DFT results

## Ba2AgAl2O6 [No. 12]
SevenNet-l3i5 (machine-learned potential) results
lowest zone-centre optic mode frequency (negative when imaginary): 71.46 cm-1

## TaWN2 [No. 187], -2.4% equibiaxial strain in (0001)
PET-OMat-S (machine-learned potential) results
lowest zone-centre optic mode frequency (negative when imaginary): 119.1 cm-1

## Ti3Pd4Si4 [No. 71]
MACE-MPA-0 (machine-learned potential) results
lowest zone-centre optic mode frequency (negative when imaginary): 79.37 cm-1

## MgPt5Al2 [No. 139]
EAM (force field) results
remark: doubtful: it relaxed to a cell whose proportions differ from the given one's by over 8%
lowest zone-centre optic mode frequency (negative when imaginary): 65.59 cm-1

## MoAu3 [No. 59]
EAM (force field) results
lowest zone-centre optic mode frequency (negative when imaginary): 48.95 cm-1

## Li2RhGa [F-43m], +2.4% biaxial strain in the (001) plane
DFT-r2SCAN results
lowest zone-centre optic mode frequency (negative when imaginary): 163.9 cm-1

## Pt5ZnSi [No. 123]
DFT-PBEsol results
lowest zone-centre optic mode frequency (negative when imaginary): 60.95 cm-1

## C6H4ClNO2 [P1], at 6 GPa
r²SCAN+D3(BJ) results
lowest zone-centre optic mode frequency (negative when imaginary): 102.6 cm-1

## β-BaB2O4, +1% uniaxial deformation along [0001]
DFT-PBEsol results
lowest zone-centre optic mode frequency (negative when imaginary): 50.31 cm-1
ε∞ (isotropic average): 2.862
n∞ (orientational average): 1.692
Δn (ne − no): -0.135
experimental value: unstrained BaB2O4 (β, R3c): refractive index = 1.66 (single crystal), size of the birefringence = 0.1126 (single crystal)

## AgPdSn [No. 216]
PET-OMat-S (machine-learned potential) results
lowest zone-centre optic mode frequency (negative when imaginary): 110.6 cm-1

## Zr5Ni3 [No. 123]
SevenNet-0 (machine-learned potential) results
lowest zone-centre optic mode frequency (negative when imaginary): 38.59 cm-1

## BaAl4 [No. 139], +1.5% equibiaxial strain in (001)
DFT-PBEsol results
lowest zone-centre optic mode frequency (negative when imaginary): 68.69 cm-1